Calculated properties

Calculations on crystalline Mo3VC4 on amorphous Al2O3 with 2 O/nm² between them with r2SCAN with HSE06 band edges (remark: a learned potential made the glass; doubtful) yield a p-type Schottky barrier of 3.947 eV.